DFT results

Crystal; Symmetry; System; Theory; Result
Sc6Au5Zn; Cmmm; -; DFT-r2SCAN; total magnetic moment per atom 0.0 Bohr magnetons per atom
CoNbO4; C2/m; -; evGW0 from r²SCAN; lowest direct quasiparticle bandgap at the evGW₀ level 2.19 eV
γ′-Ni3Al; Pm-3m; (111) surface; DFT-r2SCAN; adsorption energy of the undissociated H2O molecule with the r²SCAN meta-GGA -0.32 eV
MgIrB; Pnma; -; r²SCAN+rVV10; bulk modulus K 185 GPa
CaMgS2(10-14); R-3m; -; band alignment in G0W0 (on r²SCAN's bands); "ionisation energy of the most stable surface (G₀W₀) 6.35 eV; G0W0 electron affinity 1.60 eV"
Al3SeS3; I-43m; -; DFT-r2SCAN; bulk modulus K 72 GPa
Si54O; R-3m; no spin; DFT-r2SCAN; enthalpy of formation 0.0 eV atom⁻¹
TiGeO4; Cmmm; -; DFT-r2SCAN; "crystallographic density D_x 5.17 g/cm3; energy relative to the most stable decomposition products 15 meV/atom; cohesive energy of the solid 5.88 eV atom⁻¹"